Calculated properties

1. trigonal HfZrTiSe₆ [#156], Sc_Hf, 1 in every 4 substituted: PBE+D3(BJ) cell length a 3.649 angstrom, cell parameter along the c axis 17.84 angstrom, average distance from the dopant site to its 6 nearest neighbors 2.663 angstrom, change in average atomic volume -0.338 %
2. orthorhombic CoNi₂Si₆ [#71]: PBEsol cell length a 3.786 angstrom, unit cell dimension b 5.360 angstrom, cell parameter along the c axis 11.35 angstrom, mass density 4.974 g cm⁻³, average distance from each atom to its closest neighbor 2.307 angstrom, shortest nearest-neighbor distance 2.301 angstrom